DFT results

crystal & system & method & energy relative to the unstrained cell [meV/atom] & mean in-plane stress, positive in tension [GPa] \\
\hline
CsCl-type MnRh & +2% biaxial strain parallel to (001) & MACE-MPA-0 (machine-learned potential) & 8.163 & 4.679 \\